Computed values

According to r2SCAN, normal spinel Al2MgO4 (temperature: 300) has a r2SCAN phonon thermal conductivity κ_ph in the direction of best heat conduction at 300 K of 35.79 W/(m·K), a κ_L (avg., isotopically pure, 300 K, r2SCAN-BTE) of 36.24 W/(m·K), a 4-phonon to total scattering rate ratio for heat-carrying modes (phonon BTE, r2SCAN, 300 K) of 2.7 %, a phonon mean free path at which the normalized cumulative κ_L reaches 0.5 (BTE with r2SCAN, T = 300 K) of 87.1 nm, an aa component of the lattice thermal conductivity tensor at 300 K (BTE with r2SCAN force constants) of 35.79 W/(m·K) and a phonon thermal conductivity along b at 300 K from r²SCAN Boltzmann transport calculations of 35.79 W/(m·K). Experimentally, it has a thermal conductivity of 15 W/(m K) (spinel, single crystal, 298 K).